DFT results

According to PBEsol, the band of the Si-O stretch of O bonded to Hf and Si (mixed with the Hf-O stretch of O bonded to Hf and Si; one mode per cell) at the reacting site after the step O-HfCl3* + H2O2 → O-HfCl2(OOH)* + HCl (earlier: HfCl4 binds at O-H and loses Cl as HCl) on SiO<sub>2</sub>(101) (α-cristobalite, 4.9 single silanols/nm²) (1.6 nm² cell) (remark: such values missed their lab check in r2SCAN+rVV10; the product may have lower forms) has a harmonic normal-mode frequency of 1002 cm-1.